DFT results

r2SCAN+rVV10 gives PbZr<sub>3</sub>Sr<sub>4</sub>O<sub>12</sub> (Im-3m) a volume of 14 Å³ per atom.

r²SCAN gives Rb2GaAlO4 (I-4) a volume of 16 Å³ per atom.

r2SCAN+D3(BJ) gives IrCrS (Cmcm) a volume of 16 Å³ per atom.

SG4 predicts that ZrNiGeSi (Pmn21) has a volume of 15 Å³ per atom.

HSE06 predicts that Ni<sub>4</sub>CaS<sub>6</sub>O<sub>2</sub> (R-3m) (remark: doubtful) has a volume of 19 Å³ per atom.

BEEF-vdW gives Zr2TaSe4Te2 (C2/m) a volume of 28 Å³ per atom.

r²SCAN gives Ta2Fe3Ni (R-3m) a volume of 13 Å³ per atom.

r2SCAN+D3(BJ) gives Mg<sub>2</sub>SrF<sub>6</sub> (P-31m) a volume of 13 Å³ per atom.

vdW-DF3-opt2 predicts that AlHg<sub>2</sub>AgSe<sub>4</sub> (I-42m) has a volume of 27 Å³ per atom.

rev-vdW-DF2 gives ZnSn3 (I4/mmm) a volume of 25 Å³ per atom.

HISS gives ordered BeTe<sub>0.75</sub>Se<sub>0.25</sub> (Amm2) (+1% equibiaxial strain in (010)) a volume of 22 Å³ per atom.

rVV10+U gives ZnPb<sub>2</sub>O<sub>2</sub>Br<sub>2</sub> (C2/m) a volume of 22 Å³ per atom.

r2SCAN+D3(BJ)+SOC gives AlRuW (P3<sub>1</sub>12) a volume of 14 Å³ per atom.

HSE06 predicts that In2STe2 (Imm2) has a volume of 34 Å³ per atom.

PBEsol gives Sc2BiTe (C2/m) a volume of 25 Å³ per atom.

SCAN+rVV10 gives InB3P3As (P3m1) a volume of 15 Å³ per atom.

r²SCAN predicts that MoTa<sub>4</sub>C<sub>4</sub> (I4/m) has a volume of 12 Å³ per atom.

r2SCAN+SOC gives Nb<sub>2</sub>HfSi<sub>2</sub>C<sub>5</sub> (R3m) a volume of 13 Å³ per atom.

MACE-MPA-0 (machine-learned potential) gives ordered Ba<sub>2</sub>Sn<sub>0.5</sub>Si<sub>0.5</sub>O<sub>4</sub> (Pm) a volume of 20 Å³ per atom.

WC predicts that indium arsenate (I4<sub>1</sub>/a) has a volume of 11 Å³ per atom.

PET-OMat-S (machine-learned potential) predicts that B<sub>3</sub>N<sub>2</sub>P (I-4m2) (under uniaxial strain of +3% in the [100] direction) has a volume of 8 Å³ per atom.

PBEsol predicts that Pt<sub>3</sub>B (P6<sub>3</sub>22) has a volume of 13 Å³ per atom.

HISS+SOC gives BaRa<sub>3</sub>O<sub>4</sub> (Cmmm) a volume of 22 Å³ per atom.

MACE-MPA-0 (machine-learned potential) predicts that Cu<sub>2</sub>LaSi (R-3m) has a volume of 19 Å³ per atom.